Calculated properties

ωB97X-D3(BJ) predicts that the gas-phase ligand exchange SiHCl3 + Al(N(CH3)2)3 → SiCl3N(CH3)2 + AlH(N(CH3)2)2 has a transition-state entropy at 298 K and 1 bar (relative to the separated reactants, singlet path) of -182.7 J/(mol K) and a zero-point contribution to the transition-state enthalpy (relative to the separated reactants, singlet path) of 5.7 kJ/mol. DFT (r2SCAN) predicts that a Zn atom (bonded to 4 O; 3.18 Å from the defect) at interstitial H (charge +1; as a hydroxyl; nearest metals Zn at 2.2 Å, Zn at 2.4 Å, Zn at 2.5 Å, Ga at 2.5 Å and In at 2.7 Å) in amorphous In-Ga-Zn oxide (In:Ga:Zn = 1:1:2) (remark: such values missed their lab check; a learned potential made the glass) has an electric quadrupole interaction constant C_Q(⁶⁷Zn) of -28.7 MHz and an electric field gradient asymmetry parameter of 0.31. B2GP-PLYP-D3(BJ)//ωB97X-D3(BJ) predicts that the gas-phase dissociation ZrMeCl3 → ZrCl3 + CH3 (remark: not checked against measurements) has a BDE at 0 K of 2.99 eV. r2SCAN+rVV10 predicts that the reaction N-H* + MoO2Cl2 → N-MoO2Cl* + HCl at a full inhibitor layer of hexafluoroacetylacetone (enol) (bound by Hhfac + NH2* → C5HO2F6* + NH3; 1.7 per nm²), less one molecule per cell, on a-Si3N4 slab terminated by NH2 (4.3 nm⁻²) and NH (4.3 nm⁻²) (cell footprint 1.16 nm²) (remark: not checked against measurements; its edge-sharing tetrahedra may be unusually reactive; one patch of a glass that a learned potential made; the slab has a lower form) has a reaction energy including product desorption, relative to the separated reactants of -0.15 eV. RPBE//rev-vdW-DF2 predicts that chain-C6 adsorbed on Si-terminated tetragonal WSi2(112) (chain-C6: a chain of bare carbon atoms) (remark: the same calculation in rev-vdW-DF2 missed its lab check) has a ΔE_form (ref. CH4(g) and H2(g)) of 11.91 eV. r2SCAN + Boltzmann transport with electron-phonon scattering gives BaCu2Ga (R-3m) (remark: this method missed its lab check) a phonon-limited electrical resistivity along a at 295 K of 15.2 μΩ·cm, a phonon-limited electrical resistivity along c at 295 K of 139 μΩ·cm, a phonon-limited resistivity 3/Tr(σ) at 295 K of 21.7 μΩ·cm and a carrier mean free path of the electrons at 295 K, as the ρλ product over the electron-phonon resistivity of 5.85 nm. hybrid DFT (HSE06) gives O vacancy with 2 added H atoms near the amorphous Al2O3/amorphous InGa3Zn2O8 interface (5.2 Å into the a-Al2O3 from interface 1) (remark: one site in one model; the passivant doesn't stay bonded at the defect) a net spin polarization N↑ − N↓ in charge state +4 of 0.00 μ_B. ωB97M-V/SMD//B3LYP-D4 gives the solution-phase reaction Si(OH)2(CH3)(OSiH3) + HF → CH4 + SiF(OH)2(OSiH3) (solvent: water) (pure water as a continuum only, non-dissociated solutes at 1 mol/L) (remark: checked against only a few measurements; the continuum hydrates HF too weakly) a reaction free energy at 25 °C of -132.0 kJ mol⁻¹ and an electronic energy of reaction of -128.7 kJ mol⁻¹. hybrid DFT (HSE06) gives a-InGaZnO4 containing one excess H2O as molecular water or two hydroxyls (at a site beside a void where it rests at charge 0 as two hydroxyls, with O bonded to In at 2.15 Å, In at 2.25 Å, Ga at 2.27 Å, and O bonded to Zn at 2.05 Å, Zn at 2.12 Å, In at 2.38 Å, Fermi level at the conduction band minimum, against water vapour) (remark: a learned potential made the glass; not checked against measurements, and a related check on crystals missed; without dispersion; one site in one model) an E_f (q = 0) of -0.28 eV. transition-state theory with Eckart tunneling on PBE0-D3(BJ)//ωB97X-D3(BJ) gives the metathesis reaction MoOF4 + SiH2Cl2 → MoH(O)F3 + SiHCl2F in the gas phase (remark: not checked against measurements) a log10 of the high-pressure-limit rate constant (cm³ molecule⁻¹ s⁻¹) at 100 °C of -25.1, a log10 of the high-pressure-limit rate constant (cm³ molecule⁻¹ s⁻¹) at 200 °C of -23.0, a log10 of the high-pressure-limit rate constant (cm³ molecule⁻¹ s⁻¹) at 300 °C of -21.5 and a log10 of the high-pressure-limit rate constant (cm³ molecule⁻¹ s⁻¹) at 400 °C of -20.5. DFT-PBEsol gives randomly placed Cl atoms on N sites in Mo2N (I41/amd) (3.1 per 100 lattice sites, or 9% of the N sites) (remark: the perfect host distorts too; even the perfect host changes shape in PBEsol, so it may not keep this structure; not fully relaxed) a g(EF), electronic density of states per atom at the Fermi level of 0.61 states/(eV atom). r2SCAN on HSE06 geometries gives a complex of the C self-interstitial and the H interstitial in diamond (carbon) (charge 0, spin 1/2, about Cs symmetry, nucleus: C with 3 C at 1.32 to 1.42 Å, part of the defect and with the most spin) an integrated spin magnetization in the atom's Voronoi volume of 0.671 electrons. r2SCAN+rVV10//rev-vdW-DF2 predicts that CH3CHCH on Si-terminated Mo5Si3(110) (remark: the same calculation in rev-vdW-DF2 missed its lab check) has a ΔE_form (ref. CH4(g) and H2(g)) of 2.37 eV. B2GP-PLYP-D3(BJ)//ωB97X-D3(BJ) predicts that the gas-phase dissociative ionization e⁻ + Ga(SiH3) → Ga + SiH3⁺ + 2 e⁻ (remark: not checked against measurements) has an Eth (thermochemical, 0 K) of 10.28 eV. ωB97M-V without VV10//ωB97X-D3(BJ) gives gaseous Y(OH) (name: hydroxoyttrium) (remark: not checked against measurements) a mean static electronic polarizability ⟨α⟩ of 19.7 Å^3. hybrid DFT (HSE06) predicts that near-interfacial V_O defect with one N atom added, a-Al2O3 on a-InGaZn4O7 (0.1 Å into the a-Al2O3 from interface 1) (remark: one site in one model; the glass itself may hold the carrier; includes a wider rearrangement of the stack; this method missed its lab check) has a (+2/+1) charge transition level above the a-InGaZn4O7 VBM of 1.60 eV and a (+2/-1) charge transition level above the a-InGaZn4O7 VBM of 1.61 eV. r2SCAN+rVV10 predicts that an S atom (in SH; bonded to H, and to 3 Mo of the surface) of reacted H2S (split into SH (on Mo) and H (on Mo)) on O(2×1)/Mo(110) with threefold-hollow adsorption at θ_O = 0.5 (areal coverage of 0.89 per square nanometer) (remark: other products may be lower) has a length of the S–H bond of 1.36 Å, a min. S-Mo bond length (to surface) of 2.48 Å, a max. S-Mo bond length (adsorbate-substrate) of 2.73 Å and a perpendicular height above the outermost heavy atom of the adsorbate-free substrate of 0.9 Å. ωB97M-V//PBE0-D3(BJ) gives the gas-phase reaction AuCl(PMe3) → AuCl + PMe3 (remark: this method missed its lab check) a BDE at 298 K of 281.0 kJ mol⁻¹, a Gibbs free energy of reaction at 298 K and 1 bar of 234 kJ mol⁻¹, a Gibbs free energy of reaction at 500 K and 1 bar of 201 kJ mol⁻¹ and a Gibbs free energy of reaction at 700 K and 1 bar of 168 kJ mol⁻¹. rev-vdW-DF2 predicts that CH2C(CH)OH_ads on ruthenium (10-15) (remark: this method missed its lab check) has a formation energy relative to CH4(g), H2O(g) and H2(g) of 2.23 eV. PBEsol on HSE06 geometries predicts that a complex of antisite O on the N sublattice and the H interstitial in Si2N2O (disilicon dinitride oxide) (No. 36) (charge -1, spin 1/2, about C1 symmetry, nucleus: Si with 1 H at 1.47 Å, 1 O at 1.66 Å, 2 N at 1.80 to 1.81 Å and 1 Si at 2.48 Å, 2.48 Å from the atom with the most spin) (remark: this charge is never the stable one; the isotropic part lacks core polarization) has a Si-29 contact hyperfine constant of -10.5 MHz and an axial component b of the ²⁹Si hyperfine tensor (A∥ = a + 2b) of -15.1 MHz. harmonic transition-state theory on rev-vdW-DF2 predicts that SiHOC(CH3)(CHC(CH3)(O))* → SiOC(CH3)(CHC(CH3)(O))* + H* on Co/Si-terminated CoSi(100) (remark: this method missed its lab check on barriers) has a decadic logarithm of the forward rate coefficient in s⁻¹ at 200 °C of 9.6, a decadic logarithm of the forward rate coefficient in s⁻¹ at 300 °C of 10.3, a decadic logarithm of the forward rate coefficient in s⁻¹ at 400 °C of 10.8 and a log10 kb (s⁻¹ per site, unit coverages) at 300 °C of 12.1. r2SCAN+rVV10 predicts that AlN (wurtzite), Gd content 16.7% of cation sites ((0001) film, equibiaxial strain -2%, one SQS realization, cell contents Al40Gd8N48) (remark: not checked against measurements) has an a-axis length of 3.163 Å and a c-axis length of 5.183 Å. binary-encounter-Bethe (BEB) theory on Hartree-Fock orbitals with an ωB97M-V threshold gives gaseous CdS (name: cadmium monosulfide) (remark: not checked against measurements) a σ_ion (total, electron impact, 10 eV) of 1.21 Å², a σ_ion (total, electron impact, 12 eV) of 2.74 Å², a σ_ion (total, electron impact, 15 eV) of 4.56 Å², a σ_ion (total, electron impact, 20 eV) of 6.50 Å², a σ_ion (total, electron impact, 30 eV) of 8.69 Å² and a σ_ion (total, electron impact, 50 eV) of 9.93 Å². ωB97M-V//ωB97X-D3(BJ) gives the gas-phase dissociative electron attachment e⁻ + AlH3(OH2) → AlH3⁻ + H2O (remark: not checked against measurements) an Eth (thermochemical, 0 K) of 0.50 eV. PBE0-D3(BJ)/SMD//B3LYP-D4 with no outer waters and a literature proton hydration energy predicts that the aqueous equilibrium [Hg(OH)(H2O)2]⁺ ⇌ [Hg(OH)2(H2O)] + H⁺ (remark: the same calculation in ωB97M-V/SMD missed its lab check; the method's mean absolute error on like measurements is 4.1 log units) has an acid dissociation exponent at 25 °C of -1.0. PBEsol (partly with r2SCAN force constants) + T-matrix and Boltzmann transport gives a Fe dopant on a B site in cubic boron nitride (charge q = 0, 2S = 5, n_def = 1×10²⁰ cm⁻³) (remark: the same calculation in r2SCAN missed its lab check; leaves out scattering by the defect's spin or reorientation) a lattice thermal conductivity at room temperature with a boundary scattering length of 20 nm of 57.3 W/m-K, a lattice thermal conductivity at room temperature with a boundary scattering length of 100 nm of 137 W/m-K and a lattice thermal conductivity at room temperature with a boundary scattering length of 1000 nm of 232 W/m-K. r2SCAN+rVV10 gives the reaction Ge (adatom) + Si (top layer) → Ge (top layer) + Si (adatom) (incorporation of an adatom) on clean Si(001)-2×1, strained by −3.0% in its plane (2.22 nm² cell) an avg. Ge-substrate bond distance (adatom) of 2.46 Å and an average Ge–host bond length for Ge in the top layer of 2.44 Å. r2SCAN+rVV10 predicts that a regular Si-O bond near the interface of SiO2 on Si(001) (0.7 Å into the amorphous SiO2 from interface 1, total charge 0, reaction: among the atoms of Si-O + H2O, a step that breaks O-H and forms Si-O and O-H) (remark: one path at one site in one model; the reactants have a lower arrangement; not checked against measurements) has a reaction energy ΔEr (EFS − EIS) of 0.76 eV. DD-r2SCAN predicts that a complex of the O self-interstitial and the O self-interstitial in monoclinic hafnium oxide (No. 14) (lowest formation energy configuration for each q) (remark: not checked against measurements) has a relaxation volume in charge state +2 with the Fermi level at the valence band maximum of 8.1 Å^3, a charge-state +2 relaxation volume, Fermi level pinned to the conduction band edge of 10.6 Å^3, a slope of defect formation energy vs. (001) biaxial tensile strain, charge state +2, Fermi level at VBM of -81 meV/% and a strain derivative of the defect formation energy under uniaxial tension along [100], charge state +2, Fermi level at the VBM of -3 meV/%. rev-vdW-DF2//r2SCAN+rVV10 predicts that an inhibitor layer of butanoic acid (bound by nPrCOOH → C4H7O2* + ½ H2) on clean TiN(100) (cell footprint 1.78 nm²) (remark: r2SCAN+rVV10 missed its lab check on layers' densities and losses; its electronic state is in doubt) has a reaction energy per molecule for raising the grafting density from 3.9 to 4.5 nm⁻² of -2.27 eV, a reaction energy per molecule for raising the grafting density from 4.5 to 5 nm⁻² of -2.31 eV, a reaction energy per molecule for raising the grafting density from 5 to 5.6 nm⁻² of -1.82 eV and a reaction energy per molecule for raising the grafting density from 5.6 to 6.2 nm⁻² of 0.92 eV. rev-vdW-DF2 predicts that C2H4* on Si/Ti-terminated Ti5Si3(0001) (remark: the program warned about an electronic state) has a zero-point energy change on adsorption (ΔZPE) of 0 eV, a total net Bader charge summed over the adsorbate atoms of -0.90 e, a Δφ on adsorption at 1.44 nm² per adsorbate of -0.07 eV and a highest-frequency harmonic mode of the adsorbate of 3072 cm⁻¹. DFT (r2SCAN) gives a complex of a Sn dopant on a Si site and an O-site vacancy in quartz (silica) (No. 154) (overall spin moment 1 μB when the defect charge is -1, 0 μB when it is -2) (remark: the same atoms are lower as another defect; such values missed their lab check) a luminescence band width at 0 K for capture of a hole by the defect with charge -2 of 0.58 eV.